DFT results

Compound	Symmetry	System	Method	Remark	Result
prereaction complex for the ligand exchange Si(OCH3)4(g) + Al(CH3)3(g) → Si(CH3)(OCH3)3(g) + Al(CH3O)(CH3)2(g)	-	singlet	r²SCAN-D4//ωB97X-D3(BJ)	not checked against measurements	enthalpy at 298 K relative to the separated reactants -76.8 kJ/mol
gaseous Al(iBu)Cl2	-	name: dichloro(isobutyl)aluminium	ωB97M-V//ωB97X-D3(BJ)	-	Al 3p share of the extra electron's orbital in the relaxed anion 43 %; Al 3s share of the extra electron's orbital in the relaxed anion 26 %; Cl 3p share of the extra electron's orbital in the relaxed anion 12 %; C 2p share of the extra electron's orbital in the relaxed anion 6 %; share of the extra electron's orbital in the relaxed anion that lies outside the free atoms' occupied shells 8 %; root-mean-square radius of the extra electron's orbital in the relaxed anion 2.1 Å
tetragonal P4mm KNbO3(001) slab between two Ni-terminated NiAl(001) contacts held at the same potential	-	17 cation planes thick, ending in NbO2, CsCl-type NiAl strained to fit the film, abrupt single-domain model	LDA on r²SCAN+rVV10 geometries	not checked against measurements; sensitive to the k-mesh; carriers spilled into the film in r2SCAN+rVV10, so barriers and fields reflect a pinned band edge, not the interface	out-of-plane electric field in the film (negative if it opposes the polarization) -1.1 MV/cm
InGaZnO4 (amorphous, low density, 5.24 g/cm³)	-	96 O atoms, defect-free, quenched sample 3	r²SCAN	not checked against measurements; a learned potential made the glass	standard deviation over atoms of the initial-state O 1s shift 0.45 eV; lowest initial-state O 1s binding-energy shift (relative to their mean) -1.18 eV; highest initial-state O 1s binding-energy shift (relative to their mean) 1.15 eV
SiF4 adsorbate on a clean MgO(100) substrate	-	coverage 0.71 per nm², intact	r²SCAN+rVV10	not checked against measurements	adsorption energy (negative if bound) -1.94 eV
thermal atomic layer deposition of Ru on Ru(0001) from Ru3(CO)12 and CH3CH2OH, with Ru3(CO)12 dosed first	-	doses: 10 Pa for 2 s then 100 Pa for 10 s, with 5 s purges	a mean-field microkinetic model on r²SCAN+rVV10//rev-vdW-DF2 (worse than guessing on published processes)	this model missed its lab check; the model has no sink for the precursor's carbon, so any that stays limits growth; no growth of Ru, with solid C favoured; that may be false, as this functional puts deposition too far uphill	net Ru growth per cycle (100 °C) 0.15 atoms/nm²
decomposition of surface-bound CH3CH2CHCH2 to surface-bound CH3CHCHCH2 and hydrogen adatom on Rh(111)	-	-	harmonic transition-state theory on rev-vdW-DF2	this method missed its lab check on barriers	log10 of the forward rate constant in s⁻¹ (200 °C) 10.4; log10 of the forward rate constant in s⁻¹ (300 °C) 10.8; log10 of the forward rate constant in s⁻¹ (400 °C) 11.1; log10 of the backward rate constant in s⁻¹ (300 °C, per site at unit coverages) 6.1; log10 of the reaction probability per collision from the gas (300 °C) 0.0
pre-reaction complex of the gas-phase protolysis MoOF4 + HCOOH → MoO(HCOO)F3 + HF	-	singlet	ωB97M-V//ωB97X-D3(BJ)	not checked against measurements	enthalpy at 298 K relative to the separated reactants -77.2 kJ/mol
4H-silicon carbide	-	B–B defect pair (BSi–BSi), in its lowest form at each charge	r²SCAN	the pair may not be bound; not checked against measurements	transition level above valence band (-1/-2) 0.85 eV; pressure coefficient of the transition level's height above the valence band (-1/-2) -11 meV/GPa; pressure coefficient of the transition level's depth below the conduction band (-1/-2) 13 meV/GPa
reaction step from Al(CH3)3Cl* and MoOCl2* to Al(CH3)2Cl* and MoO(CH3)Cl2* on the Mo(110) facet	-	-	RPBE//rev-vdW-DF2	a pose with a barely broken bond is lower; close to its periodic image, so may depend on the cell's size; a lower path, on which other bonds change too, may exist; only an estimate, as no saddle converged	activation barrier from the separately adsorbed reactants 1.05 eV
a-Ga-Zn-O (Ga:Zn = 5:1) containing an H_i defect	-	174-atom sample no. 4	HSE06 (relaxed in HSE06) + transition-state theory with r²SCAN prefactors	a learned potential made the glass; the activation energy is too high, to judge by measurements	log10 of the defect's diffusivity in cm²/s (charge +1, at 100 °C) -22.2; log10 of the defect's diffusivity in cm²/s (charge +1, at 200 °C) -17.7; log10 of the defect's diffusivity in cm²/s (charge +1, at 300 °C) -14.7; log10 of the defect's diffusivity in cm²/s (charge +1, at 400 °C) -12.7
bixbyite indium oxide	-	Y substituting for In (YIn), C2-symmetric In site, neutral, 1e20 defects/cm³	HSE06 (partly with r²SCAN force constants) + T-matrix and Boltzmann transport	the same calculation in r2SCAN missed its lab check	mean phonon-defect scattering rate from the force-constant change alone (0.5 THz) 0.0023 ns⁻¹; mean phonon-defect scattering rate from the force-constant change alone (1 THz) 0.035 ns⁻¹; mean phonon-defect scattering rate from the force-constant change alone (1.5 THz) 0.19 ns⁻¹; mean phonon-defect scattering rate from the force-constant change alone (2 THz) 0.72 ns⁻¹; mean phonon-defect scattering rate from the force-constant change alone (3 THz) 5.2 ns⁻¹; mean phonon-defect scattering rate from the force-constant change alone (4 THz) 5.7 ns⁻¹
H at an interstitial site in amorphous In-Ga-Zn oxide (In:Ga:Zn = 5:1:3 at. ratio)	-	mean over sites	HSE06 (relaxed in HSE06)	a learned potential made the glass; not checked against measurements	lowest single-hop barrier (charge +1, the proton moves to another O) 0.73 eV
amorphous In-Ga-Zn oxide (In:Ga:Zn = 2:3:1)	-	Zn atom (with a share of the trapped electrons; neighbours O at 2.01, 2.03 and 2.05 Å; nearest metal In at 2.70 Å; 3.5 Å from the defect) at interstitial H (charge -1; as a hydroxyl; nearest metals Ga at 2.3 Å, Ga at 2.4 Å, Ga at 2.5 Å, In at 2.5 Å and In at 2.8 Å)	HSE06 ΔSCF on r²SCAN geometries	not checked against measurements; a learned potential made the glass; it may ionize in a larger cell; metals trap two of the electrons, and in HSE06 such forms are almost never as stable as charge +1; without the cell's charged background, about 0.2 eV higher per unit of positive charge	core-level Zn 2p binding-energy shift (relative to its element's mean in the defect-free film) -0.76 eV
L10 TiGa	-	r2SCAN structure	PBEsol + Boltzmann transport with a constant mean free path	the same calculation in r2SCAN missed its lab check	apparent carrier density from the size of the mean Hall coefficient at 295 K 62.5 ×10²² cm⁻³; Hall mobility at 295 K per nm of mean free path 0.105 cm²/(V s)
V_O with added F near the a-SiO2/a-InGaZnO4 interface (model 2)	-	5.7 Å into the amorphous SiO2 from interface 2	r²SCAN	one site in one model; not checked against measurements	binding energy (positive if bound) relative to a free F atom (charge +1 before and after) 7.01 eV; binding energy (positive if bound) relative to a free F atom (charge 0 before and after) 5.78 eV; binding energy (positive if bound) relative to a free F atom (Fermi level at the VBM of amorphous InGaZnO4) 5.20 eV; binding energy (positive if bound) relative to a free F atom (Fermi level at mid-gap of amorphous InGaZnO4) 5.96 eV; binding energy (positive if bound) relative to a free F atom (Fermi level at the CBM of amorphous InGaZnO4) 6.71 eV
gaseous SiHF	-	name: fluorosilylene	PBE0-D3(BJ)//ωB97X-D3(BJ)	this method's mean absolute error is over its lab check's limit	adiabatic electron affinity 0.88 eV
unsupported ultrathin film of alpha-phase Al2O3 (corundum, R-3c) consisting of 8 cation layers parallel to (01-12)	-	indexed on a 4.8 × 4.8 × 13.0 Å cell, with 1 × (O replaced by NH) on each face per 24 Å² cell	one-shot HSE06 on r²SCAN+rVV10 orbitals and geometries	not checked against measurements; sensitive to the arrangement of H; the k-mesh can miss a band edge	electron affinity (from the bulk band edge, mean of both faces) -0.38 eV
Cl-covered Si(110)	-	reaction P(SiH3)3(g) + Cl* → P(SiH3)2* + SiH3Cl(g) (exchange with a surface group; the two bonds swap partners) at a surface Si atom, 1.25 nm² cell	r²SCAN+rVV10	not checked against measurements; includes the strain of a crowded layer; the saddle may be that of another motion	activation barrier (from the adsorbed state) 3.54 eV; transition-state energy (relative to the separated reactants) 3.17 eV; reverse barrier (from the adsorbed products) 2.84 eV; overall barrier (largest rise from any state to a later one, desorption included) 3.54 eV
cubic Cu (copper)	Fm-3m	pair of substitutional Al and Ru atoms on the Cu sublattice, 108-site supercell, 2.52 Å apart, on lattice sites 2.53 Å apart, sharing 4 host neighbours	r²SCAN	-	change in the relaxation volume on pairing 0.2 Å³; largest displacement of a host atom 0.06 Å; Bader charge of Al 1.81 e; shortest Al-Cu distance 2.54 Å; displacement of Al off the lattice site 0.01 Å; Bader charge of Ru -0.59 e
rhombohedral La3Pt4	R-3	r2SCAN structure	r²SCAN+SOC	-	mean Fermi velocity 3.13 ×10⁵ m/s
gaseous Ti(NH2)	-	name: amidotitanium	ωB97M-V//ωB97X-D3(BJ)	the doublet is spin-contaminated, so the true gap may differ much	electronic energy of the doublet relative to the quartet 0.16 eV
wurtzite-phase ZnO (0001) layer between two grounded O-terminated RuO2 (101) contacts	-	8 cation planes thick, rutile RuO2 strained to fit the film, abrupt single-domain model	PBEsol on r²SCAN+rVV10 geometries	not checked against measurements; carriers spilled into the film in r2SCAN+rVV10, so barriers and fields reflect a pinned band edge, not the interface	out-of-plane electric field in the film (negative if it opposes the polarization) -5.9 MV/cm
SiH(CH3)3* dissociation into SiH(CH3)2* and CH3* on Ir(111)	-	-	harmonic transition-state theory on RPBE//rev-vdW-DF2	it probably has a faster way to split	log10 of the backward rate constant in s⁻¹ (300 °C, per site at unit coverages) -4.0; log10 of the reaction probability per collision from the gas (300 °C) -18.7
bare tungsten(110)	-	reaction HfCl4 → HfCl3* + Cl* at a full inhibitor layer of 1,2,4-triazole (bound by triazole → C2H3N3*; 2.7 per nm²), less one molecule per cell,, 1.48 nm² cell	rev-vdW-DF2//r²SCAN+rVV10	not checked against measurements	reaction energy (from the separated reactants to the adsorbed products) -2.90 eV
the reaction C2H6* → 2 CH3* on Si-terminated NbSi2(10-12)	-	-	optB88-vdW//rev-vdW-DF2	the same calculation in rev-vdW-DF2 missed its lab check	activation barrier from the adsorbed reactant 2.37 eV; energy of the transition state relative to the gas-phase reactant 2.08 eV
bare r-SnO2(110) (r = rutile)	-	etch step HF(g) → F (on 1 Sn) + H (on 1 O) (HF splitting its H-F bond, starting over Sn and O), 1.29 nm² cell	r²SCAN+rVV10	not checked against measurements; no saddle was found; sensitive to the slab's thickness	activation barrier (from the start of the path) 0.00 eV
wurtzite AlN with Sc on 16.7% of the cation sites	-	(0001) film at -2% biaxial strain, one quasi-random Al40Sc8N48 cell, uniform polarization reversal through the layered hexagonal structure	GGA-PBEsol	not checked against measurements	switching barrier 448.2 meV per formula unit; energy of the reversed state relative to the start, with the dopants left in place 1.1 meV per formula unit
dissociative electron capture by gaseous AlCl2Br to give AlCl2⁻ and atomic bromine	-	-	ωB97M-V//ωB97X-D3(BJ)	not checked against measurements	thermochemical threshold energy at 0 K 1.80 eV
the reaction Zr(CH3)(Cp)* → Zr(CH3)* + (Cp)* on Si-terminated ZrSi2(021) (axes c < a < b)	-	-	r²SCAN+rVV10//rev-vdW-DF2	this method puts whole depositions too far uphill	reaction energy (each species adsorbed separately) 1.27 eV
isolated neutral He–Se diatomic system	-	lowest electronic state found	scalar-relativistic r²SCAN	-	highest occupied orbital energy (0.3 Å apart) -8.76 eV; highest occupied orbital energy (0.35 Å apart) -8.67 eV; highest occupied orbital energy (0.4 Å apart) -8.50 eV; highest occupied orbital energy (0.45 Å apart) -8.27 eV; highest occupied orbital energy (0.5 Å apart) -8.02 eV; highest occupied orbital energy (0.6 Å apart) -7.60 eV
gas-phase reaction [Lu(OMe)3]2 → 2 Lu(OMe)3	-	-	a collision-limit estimate on ωB97M-V//PBE0-D3(BJ)	not checked against measurements	log10 of an upper bound on the high-pressure rate constant in s⁻¹ (200 °C) -9.4; log10 of an upper bound on the high-pressure rate constant in s⁻¹ (300 °C) -4.0; log10 of an upper bound on the high-pressure rate constant in s⁻¹ (400 °C) -0.2